{"formula": "Fe on W's site beside O on Se's site in free-standing monolayer 2H-WSe2", "xc": "rev-vdW-DF2", "remark": "a lower bound, as the guest's own compounds aren't counted; not checked against measurements", "E_f(X⁰) under W-rich conditions (μ_Fe from bulk bcc Fe, μ_O from gas-phase O2) [eV]": -0.23, "E_f(X⁰) under Se-rich conditions (μ_Fe from bulk bcc Fe, μ_O from gas-phase O2) [eV]": -0.97}